According to r²SCAN, TiNb4 (space group I4/m) (under an applied pressure of 6 GPa) has a volume of 17 Å³ per atom.
At the EV93 level, Dy2BiO2 (space group I4/mmm) (at 10 GPa) shows a mean density of states in a window of roughly ±0.2 eV centred on E_F of 1.865 states/eV per atom, a spin polarization ratio near the Fermi energy of -93.61 % and a maximum local spin moment of 4.753 μB.
According to HSE, Cd4S2SeTe (space group P-4m2) has a conduction-band effective mass of 0.13 m₀.
At the r²SCAN level, ZnHfNbC (space group P2/m) (in the MgHfNbC lattice) shows a ⟨d_NN⟩ of 2.440 Å and a mean Zn-site bond distance (CN = 12) of 3.179 Å.
According to r²SCAN+rVV10, SbCr2AlO6 (space group R3) (remark: doubtful) has a conduction-band effective mass of 1.67 m₀.
At the r²SCAN level, Cr13CoIr2 (space group P4/mmm) (in the Fe13CoIr2 lattice) (remark: doubtful) shows a S-wave velocity of the polycrystalline material of 3.737 km/s and a Debye characteristic temperature from elastic data of 535.7 K.
According to GGA-PBEsol, Ba2GaNbO6 (space group P4/mmm) (-2.4% strain along [100], no Poisson relaxation) (remark: doubtful) has a conduction-band effective mass of 0.41 m₀.
At the GGA-PBEsol level, Pt2PdCo3 (space group P3m1) shows a K_0 of 243 GPa.